First-principles data

Task: estimate the PBEsol result for B replacing Si in WSi$_2$ [I4/mmm] (remark: not checked against measurements).
Answer: formation energy relative to the most stable B site in the extreme Si-rich limit, where a native defect has zero formation energy 0.42 eV